Computed values

compound, space group, system, theory, remark, result
LaPt2B, P6222, +4.5% biaxial strain in the (0001) plane, DFT (PBE), -, strain normal to the (0001) plane -6.247 %
trigonal HgZnSe2, No. 156, -, PBE+D3(BJ), doubtful, elastic constant C44 14.95 GPa; Poisson's ratio (Hill average) 0.360; longitudinal speed of sound in a polycrystal 3.341 km/s; transverse speed of sound in a polycrystal 1.561 km/s; elastic Debye temperature 176.3 K
monoclinic ZnSnO2, No. 6, under 8 GPa pressure, DFT (r2SCAN), -, lattice constant a 4.617 Å; lattice constant b 3.209 Å; lattice constant c 10.82 Å; density 6.732 g/cm³; mean distance to the nearest neighbour 2.041 Å; shortest distance from Sn to its first shell of neighbours 2.062 Å
Hf2MoN3, P-3m1, -, DFT (PBE), -, density of states within about 0.2 eV of the Fermi level 0.483 states/eV per atom
rhombohedral AlB4N5, No. 160, -, GFN1-xTB (tight binding), -, elastic Debye temperature 1368 K
LiCo6In3Sb3, P-6m2, -, DFT (PBEsol), -, formation energy -0.07 eV per atom
tetragonal KScTi2O6, No. 123, -, MACE-MPA-0 (machine-learned potential), -, volume 11.6 Å³ per atom
rhombohedral YInN2, No. 166, -, DFT-LDA, -, hole mass (harmonic mean over directions) 0.612 m_e